First-principles data

1. Ga₅Al₃P₂As₆ (space group Pm, monoclinic), neutral P-on-Al antisite (P_Al) (site 3 of 3), vs. pure elements, 32 atoms/cell: HSE (remark: doubtful: it includes the strain energy of another functional's geometry) formation energy E_f 3.4 eV
2. Y₂Pt₃PdGa₂ (space group P3m1, trigonal), neutral Pt vacancy (V_Pt) (next to 3 Ga, 4 Pt and 4 Y), vs. pure elements, 32 atoms/cell: HSE (remark: doubtful: it includes the strain energy of another functional's geometry) formation energy E_f 1.9 eV
3. NaAlP₂S₆ (space group Fdd2, orthorhombic), neutral Al-on-Na antisite (Al_Na), vs. pure elements, 40 atoms/cell: GGA-PBEsol formation energy E_f 2.9 eV
4. SbP₅ (space group Cm, monoclinic), neutral P vacancy (V_P) (site 4 of 5), Sb-rich environment, 60 atoms per supercell: r2SCAN+rVV10 (remark: doubtful: it includes the strain energy of another functional's geometry) formation energy E_f 1.4 eV
5. SnGe₅ (space group P1, triclinic), neutral Ge vacancy (V_Ge) (site 9 of 10), Ge-rich environment, 36 atoms per supercell: optPBE-vdW (remark: doubtful: it includes the strain energy of another functional's geometry) formation energy E_f 0.8 eV
6. ZrTa₂Ir₉ (space group P4/mmm, tetragonal), neutral Ta vacancy (V_Ta), vs. pure elements, 24 atoms/cell: BEEF-vdW formation energy E_f 5.3 eV
7. Hf₃W₃C₄Si₂ (space group P3m1, trigonal), neutral Hf vacancy (V_Hf) (site 3 of 3), vs. pure elements, 48 atoms/cell: r2SCAN+SOC (remark: doubtful: it includes the strain energy of another functional's geometry) formation energy E_f 6.1 eV
8. Au₃Cu₄InSn₈ (space group P3m1, trigonal), neutral Cu vacancy (V_Cu) (site 2 of 4), vs. pure elements, 48 atoms/cell: PET-OMAD-S (machine-learned potential) formation energy E_f 0.4 eV